Simulation summary

DFT (r2SCAN) run on rock-salt RbBr (space group Fm-3m) finished: density ρ = 3.31 g/cm³, decomposition energy ΔE_d (compound minus competing phases) = -310 meV per atom, cohesion energy = 3.03 eV per atom [measured: density 3.35 g/cm³ (single crystal, 300 K), cohesive energy 3.05 eV per atom]